First-principles data

Task: estimate the DFT-r2SCAN result for Al3FeZr2 in R-3m, rhombohedral.
Answer: D_calc 5.20 g cm⁻³, energy above the convex hull of competing phases 6 meV/atom, cohesive energy of the solid 4.97 eV per atom and density of states at the Fermi level 0.74 per eV per atom

Q: What does r²SCAN+rVV10 give for a (100)-oriented GeO6Ta2 surface in Cc, monoclinic?
A: The surface energy is 0.55 J/m2.

Task: estimate the r²SCAN+rVV10 result for F5V in I4, tetragonal.
Answer: self-trapping energy of the electron polaron 0.71 eV, energy of the self-trapped electron level below the conduction band edge 1.44 eV and electron self-trapping energy at a metal or metalloid site 0.71 eV

Q: What does DFT-r2SCAN give for a (201)-oriented BaInPdPtTl surface in P4/nmm, tetragonal?
A: The surface energy is 0.71 J/m2.

Task: estimate the DFT-HSE06 result for Cs27Ga11Te10 in P3, trigonal.
Answer: calculated electronic band gap 1.05 eV

Q: What does r²SCAN+rVV10 give for a (110)-oriented BaBeTe2 surface in I-42d, tetragonal?
A: The ionization potential (IP) is 4.05 eV.

Task: estimate the DFT-r2SCAN result for a (001)-oriented CaN2Ti surface in Pmmn, orthorhombic.
Answer: ionization potential (IP) 3.12 eV

Q: What does DFT-r2SCAN give for the (041) surface of Sc2PtGe6 in Cmmm?
A: The vacuum work function is 4.25 eV.

Task: estimate the DFT-r2SCAN result for the (010) surface of CdAl12Sn5O24 in P1.
Answer: surface energy 0.92 J/m2

Q: What does r²SCAN+rVV10 give for PdPtSb2Se2 in P21, monoclinic?
A: The D_calc is 9.05 g cm⁻³, the energy above the convex hull of competing phases is 13 meV/atom, the cohesive energy of the solid is 4.02 eV per atom and the density of states at the Fermi level is 0.52 per eV per atom.

Q: What does DFT-HSE06 give for BBaLiO3 in P213, cubic?
A: The calculated direct band gap is 5.56 eV.

Q: What does r²SCAN+rVV10 give for LiSc2Te4 in R-3m?
A: The D_calc is 5.19 g cm⁻³, the energy above the convex hull of competing phases is 78 meV/atom, the cohesive energy of the solid is 4.10 eV per atom and the density of states at the Fermi level is 0.34 per eV per atom.

Q: What does DFT-r2SCAN give for PdPt5 in C2/m, monoclinic (remark: the magnetic order is undecided)?
A: The largest atomic magnetic moment is 0.24 μB, the J_s is 0.15 T, the absolute DOS spin polarization at E_F is 17 % and the energy of the lowest non-ferromagnetic order relative to the ferromagnetic state is 0.0 meV per magnetic atom.

Q: What does r²SCAN+rVV10 give for a (110)-oriented F5K2OSb surface in P4nc, tetragonal?
A: The surface energy is 0.45 J/m2.

Task: estimate the DFT-HSE06 result for O4RhTa in P2/c, monoclinic.
Answer: calculated electronic band gap 2.70 eV

Q: What does DFT-r2SCAN give for a (105)-oriented MgN2Zr surface in I41/amd, tetragonal?
A: The surface energy is 1.62 J/m2.

Task: estimate the DFT-r2SCAN result for Ti2IrBe in F-43m.
Answer: net magnetization 0.25 μ_B/atom

Task: estimate the r²SCAN+rVV10 result for Ti3Hg2B4 in P-3m1 (face: (0 0 1)).
Answer: A({0001})/A_total from the Wulff construction 41 %

Q: What does DFT-r2SCAN give for Sr2La4Ni7Ru5 in C2/m?
A: The D_calc is 8.70 g cm⁻³, the energy above the convex hull of competing phases is 82 meV/atom, the cohesive energy of the solid is 4.74 eV per atom and the density of states at the Fermi level is 0.64 per eV per atom.

Q: What does DD-RSH-CAM with spin-orbit coupling give for Cs4Cu2Ga2Li4S3Se5 in P1, triclinic?
A: The calculated electronic band gap is 4.25 eV.

Q: What does DFT-r2SCAN give for HfN6Y5 in C2/m, monoclinic?
A: The net magnetization is 0.00 μ_B/atom.

Q: What does r²SCAN+rVV10 give for a (010)-oriented GdO4Ta surface in P2/c, monoclinic?
A: The surface energy is 1.02 J/m2.

Task: estimate the DFT-r2SCAN result for AlC3Zr4 in P63/mmc, hexagonal.
Answer: net magnetization 0.00 μ_B/atom

Task: estimate the r²SCAN+U result for a (001)-oriented Ca2N2Sr surface in Ibca, orthorhombic.
Answer: surface energy 1.25 J/m2